Crystal, Space group, System, Method, Remark, Result
Ba3La4O9, "R3, No. 146", "scandium substitutional on lanthanum (site 4 of 4), substituted fraction x = 1/8", HSE06, -, a-axis lattice constant 6.268 Å; unit-cell edge length c 26.67 Å; average distance from the impurity site to the 6 nearest atoms 2.163 Å; ΔV_atom/V_atom -3.760 %
Ti4AgCu3Al4, "Amm2, No. 38", "neutral aluminum monovacancy (next to 1 Ag, 2 Al, 3 Cu and 6 Ti), 36 atoms per supercell, pure elements as reference", r2SCAN, -, ΔE_f 2.58 eV
Hf2ZrNi, "P4/mmm, No. 123", -, LDA, doubtful: it includes the strain energy of another functional's geometry, enthalpy of formation -0.22 eV/atom
aluminum diboride, "P6/mmm, No. 191", -, r2SCAN+D4, -, average DOS within approximately ±0.4 eV of the Fermi level 0.120 states/eV per atom